First-principles data

With r2SCAN+U, we obtain for KMgUCl₆ [P3̄1c] a DOS effective mass m_d* of the conduction band of 10 m0, a 300 K effective density of conduction-band states N_C of 7.9e+20 per cm³, an E(next same-spin CB) − E(lowest CB) of 0.00 eV, an opposite-spin CB edge relative to the overall CB minimum of 0.41 eV, a DOS effective mass m*_DOS (holes) of 39 m0 and a N_V (300 K) of 6.2e+21 per cm³.
Calculations on BaGeRuO₆ [P312] with DFT (r2SCAN) yield a DOS effective mass m_d* of the conduction band of 5.7 m0, a 300 K effective density of conduction-band states N_C of 3.4e+20 per cm³, an E(next same-spin CB) − E(lowest CB) of 0.23 eV, a hole effective mass of 5.2 m0, a DOS effective mass m*_DOS (holes) of 4.2 m0 and a N_V (300 K) of 2.1e+20 per cm³.
With DFT (r2SCAN), we obtain for K₂CdP₂O₆ [C2/m] a DOS effective mass m_d* of the conduction band of 0.69 m0, a 300 K effective density of conduction-band states N_C of 1.4e+19 per cm³, a CB1–CB2 separation of 2.23 eV, a hole effective mass of 1.1 m0, a DOS effective mass m*_DOS (holes) of 3.0 m0 and a N_V (300 K) of 1.3e+20 per cm³.
With r2SCAN+U, we obtain for Ag3Ni2F7 [I4/mmm] a DOS effective mass m_d* of the conduction band of 0.47 m0, a 300 K effective density of conduction-band states N_C of 8.2e+18 per cm³, an E(next same-spin CB) − E(lowest CB) of 1.69 eV, a hole effective mass of 15 m0, a DOS effective mass m*_DOS (holes) of 21 m0 and a N_V (300 K) of 2.4e+21 per cm³.
With DFT (r2SCAN), we obtain for SiO2 [I-43m] a DOS effective mass m_d* of the conduction band of 0.62 m0, a 300 K effective density of conduction-band states N_C of 1.2e+19 per cm³, a CB1–CB2 separation of 2.98 eV, a hole effective mass of 15 m0, a DOS effective mass m*_DOS (holes) of 18 m0 and a N_V (300 K) of 1.9e+21 per cm³.
Calculations on SrCrSn₂F₈ [Pmmm] with r2SCAN+U yield a DOS effective mass m_d* of the conduction band of 4.3 m0, a 300 K effective density of conduction-band states N_C of 2.2e+20 per cm³, an E(next same-spin CB) − E(lowest CB) of 0.23 eV, a DOS effective mass m*_DOS (holes) of 22 m0, a N_V (300 K) of 2.5e+21 per cm³ and a valence-band separation E_v1 − E_v2 within the VBM spin channel of 0.37 eV.
With r2SCAN+U+rVV10, we obtain for CsCo₂PuCl₈ [R32] a DOS effective mass m_d* of the conduction band of 25 m0, a 300 K effective density of conduction-band states N_C of 3.2e+21 per cm³, an E(next same-spin CB) − E(lowest CB) of 0.00 eV, an opposite-spin CB edge relative to the overall CB minimum of 1.56 eV, a DOS effective mass m*_DOS (holes) of 19 m0 and a N_V (300 K) of 2e+21 per cm³.
With DFT (r2SCAN), we obtain for BaY2Si2S8 [Cc] a DOS effective mass m_d* of the conduction band of 8.1 m0, a 300 K effective density of conduction-band states N_C of 5.8e+20 per cm³, a CB1–CB2 separation of 0.00 eV, a hole effective mass of 5.8 m0, a DOS effective mass m*_DOS (holes) of 6.3 m0 and a N_V (300 K) of 3.9e+20 per cm³.
With r2SCAN+rVV10, we obtain for Zr2Br3Cl3 [Pm] a DOS effective mass m_d* of the conduction band of 2.4 m0, a 300 K effective density of conduction-band states N_C of 9.1e+19 per cm³, a CB1–CB2 separation of 0.18 eV, a hole effective mass of 0.26 m0, a DOS effective mass m*_DOS (holes) of 2.8 m0 and a N_V (300 K) of 1.2e+20 per cm³.
With r2SCAN+rVV10, we obtain for Cs3InP2 [P-1] a DOS effective mass m_d* of the conduction band of 0.32 m0, a 300 K effective density of conduction-band states N_C of 4.5e+18 per cm³, a CB1–CB2 separation of 0.17 eV, a hole effective mass of 2.5 m0, a DOS effective mass m*_DOS (holes) of 3.5 m0 and a N_V (300 K) of 1.6e+20 per cm³.
Calculations on Li₄MnNbW₂O₁₂ [P1] with r2SCAN+U yield a DOS effective mass m_d* of the conduction band of 1.2 m0, a 300 K effective density of conduction-band states N_C of 3.4e+19 per cm³, an E(next same-spin CB) − E(lowest CB) of 1.36 eV, a hole effective mass of 9.6 m0, a DOS effective mass m*_DOS (holes) of 8.7 m0 and a N_V (300 K) of 6.4e+20 per cm³.
With r2SCAN+rVV10, we obtain for NaCeTeSe [R3m] a DOS effective mass m_d* of the conduction band of 22 m0, a 300 K effective density of conduction-band states N_C of 2.5e+21 per cm³, an E(next same-spin CB) − E(lowest CB) of 0.00 eV, a DOS effective mass m*_DOS (holes) of 28 m0, a N_V (300 K) of 3.8e+21 per cm³ and a valence-band separation E_v1 − E_v2 within the VBM spin channel of 0.96 eV.
With DFT (r2SCAN), we obtain for Tb₃CoGaS₇ [P6₃] a DOS effective mass m_d* of the conduction band of 4.4 m0, a 300 K effective density of conduction-band states N_C of 2.3e+20 per cm³, an E(next same-spin CB) − E(lowest CB) of 0.48 eV, a hole effective mass of 5.0 m0, a DOS effective mass m*_DOS (holes) of 4.5 m0 and a N_V (300 K) of 2.4e+20 per cm³.
With r2SCAN+rVV10, we obtain for Li₂PbI₄ [C2/m] a DOS effective mass m_d* of the conduction band of 0.43 m0, a 300 K effective density of conduction-band states N_C of 7.1e+18 per cm³, a CB1–CB2 separation of 0.69 eV, a hole effective mass of 0.83 m0, a DOS effective mass m*_DOS (holes) of 1.1 m0 and a N_V (300 K) of 3.1e+19 per cm³.
With DFT (r2SCAN), we obtain for Na₂SiN₂ [Pbcn] a DOS effective mass m_d* of the conduction band of 0.39 m0, a 300 K effective density of conduction-band states N_C of 6.1e+18 per cm³, a CB1–CB2 separation of 1.57 eV, a hole effective mass of 2.1 m0, a DOS effective mass m*_DOS (holes) of 5.2 m0 and a N_V (300 K) of 3e+20 per cm³.
Calculations on SrIrF₆ [R3̄] with DFT (r2SCAN) yield a DOS effective mass m_d* of the conduction band of 6.2 m0, a 300 K effective density of conduction-band states N_C of 3.9e+20 per cm³, an E(next same-spin CB) − E(lowest CB) of 2.89 eV, an opposite-spin CB edge relative to the overall CB minimum of 2.72 eV, a hole effective mass of 14 m0 and a DOS effective mass m*_DOS (holes) of 18 m0.